Calculated properties

* a shorted capacitor of monoclinic (P21/c) Hf0.5Zr0.5O2 (001) between N-ended TiN(111) electrodes, 8 cation planes thick, ordered alloy, clamped to the polar phase's lattice, twofold axis a along the polar phase's long axis, rock-salt TiN strained to fit the film, abrupt single-domain model: RPBE on r²SCAN+rVV10 geometries (remark: not checked against measurements; an electrode reconstructed; an electrode reconstructed in the reference capacitor) total energy referenced to the corresponding polar-phase capacitor -158 meV per formula unit, two-interface and field contribution to the energy versus the polar capacitor -0.82 J/m²
* tetragonal P42/nmc ZrO2 co-doped with Y on 3.12% of cation sites and Cl on 1.56% of anion sites, relaxed lattice parameters and positions (zero stress), one Zr31YO63Cl SQS, no configurational averaging: HSE06 (remark: not checked against measurements; the tetragonal cell is distorted, and is tetragonal only on average; the cell is held, and may deform if free) mean electronic dielectric constant 4.63
* the gas-phase dissociative ionization e⁻ + BMe2(CH2Ph) → BMe2⁺ + CH2Ph + 2 e⁻: ωB97M-V//ωB97X-D3(BJ) (remark: not checked against measurements) 0 K thermochemical threshold energy 9.84 eV
* otherwise clean GaN(10-10) surface, reaction Ga(CH3)3(g) + NH2* → NH(Ga(CH3)2)* + CH4(g) (exchange with a surface group; the two bonds swap partners) at a surface Ga atom, neighbouring N capped by H, 1.32 nm² simulation cell: r²SCAN+rVV10 (remark: the saddle covers only a later part of the step) ZPE correction to the activation barrier, measured from the start of the path -0.18 eV, ΔZPE of the transition state relative to the separated reactants -0.05 eV
* hexagonal molybdenum monophosphide [P-6m2], freestanding 1.11-nm-thick (0001)-oriented thin film, 7 atomic layers, Mo-terminated on both sides, ordered Cl adlayer of 5.5 atoms/nm² on the top surface: r²SCAN (remark: not checked against measurements; the adsorbed atoms are so close that they probably repel and overlap) chlorine adsorption energy ΔE_ads per adatom (referenced to ½ Cl2, negative if favorable, without zero-point correction) -3.25 eV
* amorphous mixed oxide of indium, gallium and zinc in the atomic proportions 1:3:6, O atom (bonded to 2 Ga and 1 Zn at 1.82 to 1.94 Å), melt-quench model no. 8, without defects: HSE06 on r²SCAN geometries (remark: such values missed their lab check; a learned potential made the glass) ¹⁷O QCC (C_Q) 4.43 MHz
* N dangling-bond site backed by two Si with F added, close to the Si3N4/polar-Al0.25Ga0.75N interfaces, 3.3 Å into amorphous Si3N4 from interface 1 (metal-polar Al0.25Ga0.75N(0001)/Si3N4): HISS (remark: one site in one model; the defect moves or rebonds away from this site; the site was built around H, so may be tight; a lower structure may be missing; the passivant doesn't stay bonded at the defect; not checked against measurements) reaction energy ΔE of passivation by atom exchange with F2 molecules, for a Fermi level in the middle of the Al0.25Ga0.75N band gap (ΔE < 0 if exothermic) -1.29 eV, defect passivation reaction energy from HF evolving 1/2 H2, exothermic negative, EF at midgap of Al0.25Ga0.75N 1.75 eV
* Y2O3 glass, reaction Y-O + HBr → Y-Br + H-O of one molecule with one Y-O bond, lowest value found among bonds of this type: rev-vdW-DF2 on r²SCAN+rVV10 geometries (remark: the same calculation in r2SCAN+rVV10 missed its lab check on reaction energies; a learned potential made the glass; the search is unsure in glasses with a metal; the attacked bond doesn't fully break; includes a lasting rearrangement of the glass) net reaction energy E_rxn (reference: molecule in vacuum and empty glass matrix, negative values favorable) -1.32 eV
* gas-phase ligand exchange between NbF5 and SiCl(CH3)3 to form NbClF4 and SiF(CH3)3: ωB97X-D3(BJ) change in entropy from reactants to products at 298 K and 1 bar 9.1 J/(mol K), zero-point vibrational energy contribution to the heat of reaction -0.1 kJ mol⁻¹
* a free-standing (001) film of 6 cation layers cut from polar orthorhombic (Pca21) ZrO2, polar axis c, 1×2 cell, with 2 × (OH⁻ added on the positive face and H⁺ added on the negative face), doped with 2 Dy for Zr and 1 O vacancy per 53 Å² cell, dopants in the outermost cation layer at the polarization's positive face: PBEsol on r²SCAN+rVV10 geometries (remark: the same calculation in r2SCAN+rVV10 missed its lab check; includes a lasting rearrangement of the host; the doped film is only metastable with the dopants in the middle; includes a rearrangement of a face with the dopants in the middle) E_seg of Dy from mid-film, negative = favorable -0.066 eV per Dy
* alpha-aluminium oxide, W atom occupying an Al lattice site, spin magnetic moments of 0 and 1 μB in charge states +3 and +2, respectively: HISS (remark: a lower state was found) configuration coordinate displacement ΔQ for the +3/+2 transition 1.23 amu^½ Å, maximum atomic displacement between charge states +3 and +2 0.11 Å
* a-InZnO (In:Zn = 2:1), O atom (bonded to 2 In and 2 Zn; 2.96 Å from the defect) at interstitial H (charge -1; as H on metal; nearest metals In at 1.9 Å, In at 2.0 Å, In at 2.2 Å, In at 3.0 Å and Zn at 3.3 Å): LAK on r²SCAN geometries (remark: such values missed their lab check; a learned potential made the glass; usually not the lowest form at this charge; includes a lasting rearrangement of the glass) ¹⁷O QCC (C_Q) -2.23 MHz
* thermal ALD of MoSi2 on Si-terminated tetragonal MoSi2(112) using MoF6 and then Si3H8, doses: 10 Pa for 2 s then 100 Pa for 10 s, with 5 s purges: a mean-field microkinetic model on r²SCAN+rVV10//rev-vdW-DF2 (worse than guessing on published processes) (remark: this model missed its lab check; some by-products' volatility is assumed; saturation is unsure, as dense layers rebuild the surface; a dose's limit may be the assumed depth at some temperatures; near this end, the cycles swing, perhaps falsely, and their mean is taken) lowest deposition temperature within the ALD window, scanned from 50 to 400 °C 250 °C
* fluorinated β-Ga2O3(010), with 11.6 F per nm², reaction Ga(dmae)3* → Ga vacancy + Ga(dmae)3(g) (dmae = 2-dimethylaminoethoxide) at a top Ga atom (originally bonded to 3 F and 2 O), 1.37 nm² cell: ωB97M-V//r²SCAN+rVV10 (remark: not checked against measurements; a state may be metastable; crowded by its periodic images; the surface is metastable, as it has a lower form) etch product desorption energy 7.00 eV
* bare TiN(100), Ta atom (bonded to 5 F, and to N of the surface) of intact adsorbed TaF5, coverage 0.86 per nm²: PBEsol ΔSCF on r²SCAN+rVV10 geometries (remark: not checked against measurements; less sure for a transition metal in a compound) EB(Ta 4f7/2) + Φ(adsorbate-free surface) − EB(Ta 4f7/2 of Ta bonded to 5 F in gas-phase TaF5) -7.06 eV
* reactant adduct of the vapor-phase abstraction step Ga(C2H5)3 + F → Ga(CH3CH)(C2H5)2 + HF, doublet state: PW6B95-D3(BJ)//ωB97X-D3(BJ) (remark: not checked against measurements) H − H(separated reactants) at 298 K -315.2 kJ mol⁻¹
* amorphous mixed oxide of indium, gallium and zinc in the atomic proportions 5:1:6, In atom (with a share of the trapped electrons; neighbours O at 2.10, 2.29 and 2.31 Å; nearest metal In at 3.26 Å; 1.68 Å from the defect) at an O vacancy with one H 3.2 Å away (charge -1; as H on metal; the missing O was bonded to 1 In, 1 Ga and 1 Zn; the metals nearest to the vacant site are In at 1.7 Å, In at 2.0 Å, In at 2.3 Å, Zn at 2.3 Å and Zn at 3.7 Å): r²SCAN ΔSCF (remark: not checked against measurements; a learned potential made the glass; the structure isn't a minimum in HSE06; metals trap two of the electrons, and in HSE06 such forms are almost never as stable as charge +1; without the cell's charged background, about 0.2 eV higher per unit of positive charge) ΔBE(In 3d) relative to the In mean in the defect-free film -0.31 eV
* 1L-WSe2, one impact of a neutral 5 eV H atom, incident along the normal, aimed at a point 0.1 Å from the highest W atom, on a line that passes 1.84 Å from Se at the top and 1.87 Å from Se at the top, slab at 0 K, at the moment of the greatest force on the projectile: HSE06 on r²SCAN geometries (remark: not checked against measurements; one trajectory, not a mean) potential energy change ΔE_pot from the resting slab and far-off projectile 5.00 eV
* β-Si3N4(0001) with 6.0 NH2/nm² and 6.0 NH/nm², band of the antisymmetric N-H stretch of weakly hydrogen-bonded NH2 bonded to Si (one mode per cell) at the reacting site after the step N-H* + RuCp2 → N-Ru(C5H5)* + CpH, lateral cell size 1.5 nm²: r²SCAN+rVV10 (remark: such values missed their lab check in r2SCAN+rVV10; the product may have lower forms; rough for a hydrogen-bonded group) anharmonic frequency (Morse estimate) 3432 cm^-1
* gas-phase proton-transfer reaction SiH2I2 + CH3SH → SiH2ISCH3 + HI: transition-state theory with Eckart tunneling on PW6B95-D3(BJ)//ωB97X-D3(BJ) (remark: the same calculation in ωB97M-V missed its lab check on rates; part of the path wasn't followed, so the barrier may be higher) log₁₀ of the second-order rate constant (cm³ molecule⁻¹ s⁻¹) in the infinite-pressure limit at 100 °C -23.6, log₁₀ of the second-order rate constant (cm³ molecule⁻¹ s⁻¹) in the infinite-pressure limit at 200 °C -21.7, log₁₀ of the second-order rate constant (cm³ molecule⁻¹ s⁻¹) in the infinite-pressure limit at 300 °C -20.4, log₁₀ of the second-order rate constant (cm³ molecule⁻¹ s⁻¹) in the infinite-pressure limit at 400 °C -19.4
* H_i near a-SiO2 on β-Ga2O3(-201), 5.2 Å into the β-Ga2O3 from interface 2, bonded to 1 O at charge +1, bonded to 2 Ga at charge -1: TASK (remark: one site in one model; the same calculation in HSE06 missed its lab check) (+1/-1) trap energy level above the β-Ga2O3 valence band (ET − EV) 3.26 eV
* hydroxylated h-La2O3(0001) (10.0 OH nm⁻²), band of the symmetric La-O stretch of OH bonded to Hf and two La (mixed with the skeletal bend at Hf bonded to three Cl and three O; one mode per cell) at the reacting site after the step O-H* + HfCl4 → O-HfCl3* + HCl, lateral cell size 1.2 nm²: r²SCAN+rVV10 (remark: such values missed their lab check in r2SCAN+rVV10; one of several forms of this termination; the product may have lower forms; less sure, as it couples to atoms that were held) harmonic frequency 308 cm^-1, harmonic wavenumber with deuterium substituted for hydrogen 299 cm^-1
* Ta4N3 [I4/mmm], V on Ta's site, vacancy-ordered rock-salt structure, the lowest of the inequivalent sites: PBEsol on r²SCAN geometries atomic magnetic moment of vanadium 0 μ_B
* fluorinated wurtzite ZnO(10-10), with 11.9 F per nm², ligand transfer F* + PCl3 → Cl* + PFCl2, which hands Cl to a top Zn atom (originally bonded to 4 F and 1 O), 1.34 nm² cell: r²SCAN+rVV10 (remark: the surface is metastable, as it has a lower form) Cl-Zn separation at the saddle point (bond formed in the reaction) 2.48 Å, P-F separation at the saddle point (bond formed in the reaction) 1.99 Å, r(P-Cl) at the TS, bond broken 2.28 Å, F-Zn interatomic distance at the saddle point, shorter of two bonds the reaction breaks 1.99 Å, F-Zn distance at the transition state, a bond that the reaction breaks, longer of two 2.73 Å, lower bound on the imaginary-mode wavenumber of the transition state 100 cm^-1
* HfO2 [Pca21], F on O's site next to Ti on Hf's site, charge 0, spin 1/2, on the O site with 3 Hf at a mean 2.10 Å, about C1 symmetry, nucleus: Hf with 7 O at 2.04 to 2.24 Å, 3.9 Å from the atom with the most spin: HSE06 (remark: the electron may be partly the host's own) Voronoi spin population of the atom 0.002 electrons, Nd↑ − Nd↓ in the atom's PAW sphere 0.002 electrons
* tetragonal InAlP2 [P-4m2], Si atom occupying an Al lattice site: r²SCAN silicon Bader net charge at a total defect charge of +1 1.99 e
* isolated Pd adatom on the bare TiC(100) surface: rev-vdW-DF2 (remark: the same calculation in r2SCAN+rVV10 missed its lab check on metal adatoms) atomic adsorption energy with respect to the isolated atom (negative means binding) -3.300 eV
* a-InZnO (In:Zn = 1:2), Zn atom (with a share of the trapped electrons; neighbours O at 1.92, 1.98 and 2.34 Å; nearest metal Zn at 2.51 Å; 1.62 Å from the defect) at an O vacancy (charge 0; the missing O was bonded to 2 In and 2 Zn; nearest metals Zn at 1.5 Å, Zn at 1.6 Å, In at 2.3 Å, In at 2.6 Å and Zn at 2.9 Å): LAK on r²SCAN geometries (remark: such values missed their lab check; a learned potential made the glass) C_Q(⁶⁷Zn) 33.6 MHz, asymmetry ηQ of the quadrupole coupling tensor 0.38
* RP Ba5Ti4O13, stress-free, space group Fmm2, the ideal Ruddlesden-Popper cell's axes a ≤ b: LDA (remark: not checked against measurements) mean angle subtended at a shared anion by adjacent octahedral cations 175.9 deg, max. cell-angle deviation from 90° 0.1 deg
* gaseous Zn(OMe), name: methoxozinc: G0W0@ωB97X-D3(BJ)//ωB97X-D3(BJ) (remark: not checked against measurements) EB of occupied level 7 (numbered from the HOMO, degenerate levels grouped) 14.9 eV, EB of occupied level 8 (numbered from the HOMO, degenerate levels grouped) 15.1 eV, EB of occupied level 9 (numbered from the HOMO, degenerate levels grouped) 17.4 eV, EB of occupied level 10 (numbered from the HOMO, degenerate levels grouped) 17.4 eV, EB of occupied level 11 (numbered from the HOMO, degenerate levels grouped) 21.6 eV, EB of occupied level 12 (numbered from the HOMO, degenerate levels grouped) 29.5 eV
* H-terminated Ge(111) (one H per top Ge) with 2.4 O per nm² adsorbed, lateral cell area of 1.25 nm²: HSE06//r²SCAN+rVV10 (remark: r2SCAN+rVV10 missed its lab check on level shifts) highest occupied state of the slab's upper half relative to the vacuum level -4.90 eV, local LUMO energy in the slab's upper half (vacuum level as zero) -3.76 eV
* Ir(111) with no preadsorbed species, band of the C-H stretch of CH bonded to two C and Ir (2 modes per cell) at the reacting site after the step Pt(MeCp)Me3 → Pt(MeCp)Me2* + Me*, lateral cell size 1.0 nm²: GGA-PBEsol (remark: not checked against measurements; other bonds also changed, which the equation doesn't show; the product may have lower forms) integrated IR absorption intensity per cell, polarised along the surface normal 0.3 km/mol